DFT results

Task: estimate the DFT-r2SCAN result for CoSc₂As₂ in P6₃/mmc.
Answer: volume 18 Å^3/atom

Q: What does r2SCAN+rVV10 give for Y₈GeTe₄S₃ in R3̄m?
A: The volume is 25 Å^3/atom.

Task: estimate the r2SCAN+U+rVV10 result for PdCuCl₄ in C2/m.
Answer: volume 24 Å^3/atom

Task: estimate the DFT-r2SCAN result for AlRh₃ in I4/mmm.
Answer: volume 14 Å^3/atom